First-principles data

Task: estimate the transition-state theory on optB88-vdW//r²SCAN+rVV10 result for the reaction [C4H7O2]* + Hf(NMe2)4 → NMe2* + [C4H7O2]Hf(NMe2)3* (Hf(NMe2)4 = tetrakis(dimethylamido)hafnium) at a full inhibitor layer of butanoic acid (bound by nPrCOOH + OH* → C4H7O2* + H2O; 5.0 per nm²) on amorphous HfO2 with 6.7 OH per nm² (1.19 nm² cell, gas at 10 Pa) (remark: not checked against measurements; from a constrained structure, not a true saddle; one patch of a glass that a learned potential made; the final products' energy is unknown; with estimated vibrations).
Answer: log10 of the net rate per site in s⁻¹ at 150 °C, ignoring competing reactions -38.2, log10 of the net rate per site in s⁻¹ at 250 °C, ignoring competing reactions -32.4 and log10 of the net rate per site in s⁻¹ at 350 °C, ignoring competing reactions -28.4

Q: What does transition-state theory on rev-vdW-DF2//r²SCAN+rVV10 give for the reaction CoCp(CO)2 → Co(C5H5)(CO)* + CO (CoCp(CO)2 = dicarbonyl(cyclopentadienyl)cobalt) at a full inhibitor layer of acetic acid (bound by AcOH + OH* → C2H3O2* + H2O; 3.4 per nm²) on a-SiO2 slab with 4.1 surface OH per nm² (A = 1.45 nm², P = 10 Pa) (remark: not checked against measurements; from a constrained structure, not a true saddle; one patch of a glass that a learned potential made; the slab has a lower form; with estimated vibrations)?
A: The log10 of the net rate per site in s⁻¹ at 150 °C, ignoring competing reactions is -23.1, the log10 of the net rate per site in s⁻¹ at 250 °C, ignoring competing reactions is -18.7 and the log10 of the net rate per site in s⁻¹ at 350 °C, ignoring competing reactions is -15.7.

Task: estimate the transition-state theory on rev-vdW-DF2//r²SCAN+rVV10 result for the reaction Mo(NMe2)4 → Mo(NMe2)3* + NMe2* (Mo(NMe2)4 = tetrakis(dimethylamido)molybdenum) at a full inhibitor layer of aniline (bound by aniline → C6H6N* + ½ H2; 2.7 per nm²), less one molecule per cell, on bare W(110) (1.48 nm² cell, gas at 10 Pa) (remark: not checked against measurements; a higher saddle may lie on the way; its electronic state is in doubt; the product can fall back, so it assumes a further step that takes 1 s; with estimated vibrations).
Answer: log10 of the net rate per site in s⁻¹ at 150 °C, ignoring competing reactions -15.0, log10 of the net rate per site in s⁻¹ at 250 °C, ignoring competing reactions -15.4 and log10 of the net rate per site in s⁻¹ at 350 °C, ignoring competing reactions -15.8

Q: What does transition-state theory on rev-vdW-DF2//r²SCAN+rVV10 give for the reaction [C3H3N2]* + Ru(tmm)(CO)3 → [C3H3N2]Ru(tmm)(CO)2* + CO (Ru(tmm)(CO)3 = tricarbonyl(trimethylenemethane)ruthenium) at a full inhibitor layer of imidazole (bound by imidazole → C3H3N2* + ½ H2; 6.1 per nm²) on bare Cu(111) slab (A = 1.48 nm², P = 10 Pa) (remark: not checked against measurements; from a constrained structure, not a true saddle; the final products' energy is unknown; with estimated vibrations)?
A: The log10 of the net rate per site in s⁻¹ at 150 °C, ignoring competing reactions is -34.2, the log10 of the net rate per site in s⁻¹ at 250 °C, ignoring competing reactions is -27.9 and the log10 of the net rate per site in s⁻¹ at 350 °C, ignoring competing reactions is -23.6.

Task: estimate the transition-state theory on r²SCAN+rVV10 result for the reaction [C4H9S]* + CCTBA → [C4H9S]Co2(CO)5(C6H10)* + CO (CCTBA = dicobalt hexacarbonyl tert-butylacetylene) at a full inhibitor layer of butanethiol (bound by BuSH → C4H9S* + ½ H2; 5.6 per nm²), less one molecule per cell, on bare TiN(100) (1.78 nm² cell, gas at 10 Pa) (remark: not checked against measurements; a structure isn't fully relaxed; from a constrained structure, not a true saddle; its electronic state is in doubt; the final products' energy is unknown; the reference layer relaxed to a lower form; with estimated vibrations).
Answer: log10 of the net rate per site in s⁻¹ at 150 °C, ignoring competing reactions -50.5, log10 of the net rate per site in s⁻¹ at 250 °C, ignoring competing reactions -41.3 and log10 of the net rate per site in s⁻¹ at 350 °C, ignoring competing reactions -35.0

Q: What does transition-state theory on r²SCAN+rVV10 give for the reaction C8H17S* + H2 → OctSH + H* at a full inhibitor layer of 1-octanethiol (bound by OctSH → C8H17S* + ½ H2; 5.7 per nm²) on bare Ru(0001) slab (A = 1.57 nm², P = 10 Pa) (remark: this method missed its lab check on layers' densities and losses; a lower path may exist; the loss may only thin the layer)?
A: The log10 of the net rate per site in s⁻¹ at 150 °C, ignoring competing reactions is -23.8, the log10 of the net rate per site in s⁻¹ at 250 °C, ignoring competing reactions is -17.0, the log10 of the net rate per site in s⁻¹ at 350 °C, ignoring competing reactions is -12.8 and the log10 of the net rate per site in s⁻¹ at 450 °C, ignoring competing reactions is -9.7.

Q: What does transition-state theory on optB88-vdW//r²SCAN+rVV10 give for the reaction Ru(PhEt)(Et-chd) → C16H21Ru* + H* (by C-H scission, and then H2O leaves to the gas, taking the surface's OH with it; Ru(PhEt)(Et-chd) = (1-ethyl-1,4-cyclohexadiene)(ethylbenzene)ruthenium) on wurtzite CoO(0001) with 5.7 bridging OH per nm² (a model of cobalt's native oxide) (1.40 nm² cell, gas at 10 Pa) (remark: r2SCAN+rVV10 missed its lab check on sticking probabilities; a lower path may exist; an upper limit; crowded by its periodic images; this method nearly closes the oxide's gap; with estimated vibrations)?
A: The log10 of the net rate per site in s⁻¹ at 150 °C, ignoring competing reactions is -4.1, the log10 of the net rate per site in s⁻¹ at 250 °C, ignoring competing reactions is -3.4, the log10 of the net rate per site in s⁻¹ at 350 °C, ignoring competing reactions is -3.0 and the log10 of the net rate per site in s⁻¹ at 450 °C, ignoring competing reactions is -2.6.

Q: What does transition-state theory on HSE06-D3(BJ)//r²SCAN+rVV10 give for the reaction N-H* + Mo(PhEt)2 → N-Mo(PhEt)(PhEt·H)* (Mo(PhEt)2 = bis(ethylbenzene)molybdenum) on β-Si3N4(0001) surface terminated with 6.0 OH nm⁻² and 6.0 NH nm⁻² (A = 1.50 nm², P = 10 Pa) (remark: r2SCAN+rVV10 missed its lab check on sticking probabilities; a lower path may exist; a structure isn't fully relaxed; its electronic state is in doubt; the path runs on past a lower product; the product can fall back, so it assumes a further step that takes 1 s; the slab has a lower form; with estimated vibrations)?
A: The log10 of the net rate per site in s⁻¹ at 150 °C, ignoring competing reactions is -60.5, the log10 of the net rate per site in s⁻¹ at 250 °C, ignoring competing reactions is -51.8, the log10 of the net rate per site in s⁻¹ at 350 °C, ignoring competing reactions is -45.9 and the log10 of the net rate per site in s⁻¹ at 450 °C, ignoring competing reactions is -41.6.